{"formula": "TaAsCl", "sg": "R3m", "case": "sheet, 1 layer", "xc": "r2SCAN", "theoretical band-gap energy [eV]": 0.00}